Ga6AuLa (#123), ε_biax = +1% in the (100) plane
functional: hybrid DFT (HSE06)
remark: without LO-TO splitting
highest optical phonon frequency at Γ: 250 cm⁻¹